Computed values

Zr$_7$N$_8$ (P$\bar{1}$), isolated Ru solute atom
functional: GGA-PBEsol
heat of solution of Ru on Zr's site: 1.17 eV
heat of solution of Ru on Zr's site at saturation: 1.17 eV
change of volume by one atom of Ru on Zr's site: -4.8 Å³